Calculated properties

reaction Mo(cyclo[CCHCHCHCHCH])* → Mo* + cyclo[CCHCHCHCHCH]* on Mo/N-terminated β-Mo2N(001)
functional: rev-vdW-DF2
remark: this method puts whole depositions too far uphill
reaction energy relative to isolated adsorbed species, without coadsorbate interactions: 0.25 eV

amorphous HfO2 with 6.7 OH per 100 Å² of surface, reaction O-H* + GaMe3 → O-GaMe2* + CH4 (GaMe3 = trimethylgallium), supercell area of 1.19 nm²
functional: r²SCAN+rVV10
remark: one patch of a glass that a learned potential made
Bader charge on the reacting H atom in the transition state: 0.47 e
Bader charge on the reacting Ga atom in the transition state: 1.48 e
Bader charge on the reacting C atom in the transition state: -0.45 e

OC(O)C(O)CC(O)O* → OC(O)CC(O)CO* + O* on Cu(111)
functional: harmonic transition-state theory on r²SCAN+rVV10//rev-vdW-DF2
remark: the same calculation in rev-vdW-DF2 missed its lab check on barriers; a lower path, on which other bonds change too, may exist
log10 of the forward rate constant in s⁻¹ at 200 °C: -1.5
log10 of the forward rate constant in s⁻¹ at 300 °C: 1.1
log10 of the forward rate constant in s⁻¹ at 400 °C: 2.9
log10 of the reverse reaction rate per site in s⁻¹ at unit coverages and 300 °C: 9.0

clean (110) facet of W, reaction Hf(NEtMe)4 → C12H31HfN4* + H* (by C-H scission; Hf(NEtMe)4 = tetrakis(ethylmethylamido)hafnium) at a full inhibitor layer of 3-hexyne (bound by hexyne → C6H9* + ½ H2; 3.4 per nm²), supercell area of 1.48 nm²
functional: r²SCAN+rVV10
r‡(C–H) for the reacting atoms: 1.59 angstrom
r‡(H–W) for the reacting atoms: 2.20 angstrom
r‡(C–W) for the reacting atoms: 2.44 angstrom

gaseous MoCpCl⁻, anion of: chloro(cyclopentadienyl)molybdenum
functional: ωB97M-V//ωB97X-D3(BJ)
spin multiplicity of the lowest electronic state: 2

clean (10-10)-oriented AlN surface, Cl atom (bonded to Al) of intact adsorbed AlCl3, surface coverage 1.08 nm⁻²
functional: PBEsol ΔSCF on r²SCAN+rVV10 geometries
remark: not checked against measurements; at best metastable, as a reacted form is lower
Cl 2p3/2 XPS chemical shift referenced to the Cl atom bonded to Al in the free AlCl3 molecule: -1.79 eV

Zr-doped wurtzite GaN with Zr on 6.25% of cation sites and charge-compensating vacancies on 2.08% of cation sites, cell and ions relaxed to zero stress, single Ga44Zr3N48 SQS cell
functional: DFT-PBEsol
remark: not checked against measurements
κ_⊥ (static, perpendicular to c, fixed strain): 10.79
static relative permittivity ε_r along c at constant strain: 12.28

Si4O5N2 on (001)-oriented Si, O atom (bonded to 2 Si at 1.61 to 1.63 Å with an angle of 126°; 3.3 Å from the defect's centre; 5.4 Å into the amorphous Si4O5N2 from the interface) at a Si dangling bond (backed by two N and one O) with added F (charge 0; 2.4 Å into the amorphous Si4O5N2 from the interface) in a stack
functional: PBEsol ΔSCF on HSE06 geometries
remark: atoms' shifts narrowly missed their lab check; one small model of the interface
O 1s core-level shift relative to the same atom in the defect-free structure: -0.10 eV
ΔE_B^initial(O 1s) vs. the same atom without the defect: -0.15 eV
final-state (screening) contribution to the O 1s binding energy shift relative to the same atom in the defect-free structure: 0.05 eV